Simulation summary

GGA-PBEsol run on IrCu2Ti (space group F-43m) finished: calculated band gap = 0.0 eV
PET-OMAD-S (machine-learned potential) run on Ti2GaAl (space group Pmmm) finished: bulk modulus = 114 GPa
WC run on anti-CdCl2-type Cs2O, -1% (0001) biaxial strain finished: calculated band gap = 1.0 eV; vs lab value: unstrained Cs2O (R-3m): band gap 2.0 eV
mBJ run on Pb2ZrTiO6 (lead zirconium titanium oxide) (space group P4/mmm) finished: calculated band gap = 2.3 eV
LDA run on shandite-type Rh3Pb2S2 finished: density of states within about 0.2 eV of the Fermi level = 0.524 states/eV per atom
GGA-PBEsol run on Ag2Sb2S3Te3 (space group Cm) finished: density of states at the Fermi level = 0.188 states/eV per atom
WC run on zincblende GeC, -0.75% (110) biaxial strain finished: hole mass (harmonic mean over directions) = 0.343 m_e, energy relative to the unstrained cell = 1.799 meV/atom, mean in-plane stress, positive in tension = -3.179 GPa
MACE-MPA-0+D3(BJ) (machine-learned potential) run on B6N5P (space group P-6m2) finished: lowest optical phonon at the zone centre (negative if imaginary) = -573.9 cm⁻¹
GGA-PBEsol run on Zr2SiPb (space group Pmn21), uniaxial strain ∥ [010]: -3%, transverse dimensions constant finished: energy relative to the unstrained cell = 10.10 meV/atom, uniaxial stress, positive in tension = -5.388 GPa
Stillinger-Weber (force field) run on WTe2 (tungsten telluride), 2D sheet, under an in-plane biaxial strain of +2% finished: lowest optical phonon at the zone centre (negative if imaginary) = 111.3 cm⁻¹
PBE+D3(BJ) run on SnTi2S6 (tin titanium sulfide) (space group P-3m1) finished: shear modulus (Hill average) = 28.18 GPa, Young's modulus (Hill average) = 68.80 GPa, elastic constant C11 = 142.9 GPa, elastic constant C12 = 31.53 GPa, elastic constant C13 = 11.67 GPa, elastic constant C33 = 42.27 GPa
Stillinger-Weber (force field) run on Hg2SeTe (space group R3m) (remark: without LO-TO splitting) finished: highest zone-center phonon frequency = 206 cm-1
PET-OMAD-S+D3(BJ) (machine-learned potential) run on GeSn3O8 (space group P312) finished: volume = 21 Å³/atom
SevenNet-0 (machine-learned potential) run on ScInGa2O6 (scandium indium gallium oxide) (space group P3m1) finished: lowest optical phonon at the zone centre (negative if imaginary) = 70.80 cm⁻¹
revTPSS run on ZrTi7Si8 (space group Pmmm) (remark: doubtful: it includes the strain energy of another functional's geometry) finished: formation energy = -0.6 eV/atom
BLYP run on intermetallic MnFeRuNi5 (space group Pmm2) finished: net magnetic moment = 0.9 μB/atom